| Compound | Space group | Case | Theory | Remark | Density of states within about 0.2 eV of the Fermi energy [states/eV per atom] |
|---|---|---|---|---|---|
| (110) AuGa surface | Pnma | 7.8 Å film | SG4 | doubtful | 0.301 |
| (10-11) Mg2Sc2Ag3 surface | R-3m | 8.1 Å film | DFT (r2SCAN) | - | 0.680 |
| (110) TiNb surface | P4/mmm | 7.2 Å film | WC | - | 1.691 |
| Ba6IrO2 | C2/m | - | SOGGA | - | 0.723 |